Computed values

Within r2SCAN, B$_{4}$C$_{2}$Rh$_{4}$UY (Cmmm) is found to have a N(E) within ~0.4 eV of E$_{F}$ of 0.483 states/eV per atom, a DOS spin polarization near E$_{F}$ of 45.26 % and a largest atomic spin magnetic moment of 1.867 μ_B.
Within SOGGA, CoGePd (P$\bar{6}$2m) (remark: not the ground state) is found to have a N(E) within ~0.4 eV of E$_{F}$ of 1.061 states/eV per atom, a DOS spin polarization near E$_{F}$ of -68.78 % and a largest atomic spin magnetic moment of 1.147 μ_B.